Simulation summary

Compound & Space group & Case & Method & Remark & Result & experiment \\
\hline
hexagonal N5 Re4 V3 & P-6m2, no. 187 & - & DFT (r2SCAN) & - & net magnetic moment 0.00 μB/atom & - \\
orthorhombic Hf2 S3 & Fddd, no. 70 & - & DFT (r2SCAN) & - & density 7.62 g/cm³; energy above competing phases 9 meV/atom; cohesive energy 6.07 eV/atom; states at Fermi level 0.39 per eV per atom & - \\
orthorhombic Nb5 Te1 & Cmmm, no. 65 & (010) facet & DFT (r2SCAN) & on the Nb side of (010), with the saddle 0.56 eV below the gas & barrier to splitting gaseous H2O in r2SCAN 0.00 eV & - \\
trigonal Ac1 I3 & P-31m, no. 162 & ISPIN = 1 & r2SCAN+rVV10 & - & formation energy -1.73 eV/atom & - \\
monoclinic Ba2 Cd3 O5 & C2/m, no. 12 & - & DFT (r2SCAN) & - & formation energy -1.89 eV/atom & - \\
cubic Bi4 S12 Si3 & I-43d, no. 220 & - & r2SCAN+rVV10 & - & density 4.64 g/cm³; energy above competing phases 137 meV/atom; cohesive energy 3.68 eV/atom & - \\
tetragonal Co4 Na1 Si2 & P4/nmm, no. 129 & - & DFT (r2SCAN) & - & volume 13.6 Å³/atom & - \\
Hf2Zr5B4N4 & R-3m & (01-18) surface & DFT (r2SCAN) & - & work function 3.45 eV & - \\
cubic Ca1 O12 Pd3 Ti4 & Im-3, no. 204 & - & hybrid DFT (HSE06) & - & calculated band gap 2.14 eV & - \\
trigonal Be2 Ca1 P2 & P-3m1, no. 164 & - & r2SCAN+rVV10 & - & volume 15.9 Å³/atom & - \\
trigonal Er1 Mg8 & P3m1, no. 156 & - & DFT (r2SCAN) & - & volume 23.7 Å³/atom & - \\
rhombohedral Cd1 La3 Li1 O6 & R-3c, no. 167 & - & DFT (r2SCAN) & - & density 7.03 g/cm³; cohesive energy 5.86 eV/atom & - \\
rhombohedral Cs1 Hf4 N7 Zr2 & R-3m, no. 166 & - & DFT (r2SCAN) & - & shear modulus 104 GPa; Young's modulus 263 GPa & - \\
monoclinic C1 Si1 & P21, no. 4 & - & hybrid DFT (HSE06) & - & calculated least direct gap 3.32 eV & C1 Si1 (cubic, F-43m): smallest direct gap 6.0 eV (300 K) \\
Ag2HgGeS4 & I-42m & (110) surface & DFT (r2SCAN) & - & surface energy 0.37 J/m2 & - \\
Pd2Cd3 & Immm & - & RPBE & on (001) & potential of zero charge in RPBE -1.46 V; double layer's capacitance in RPBE 18.8 μF/cm² & - \\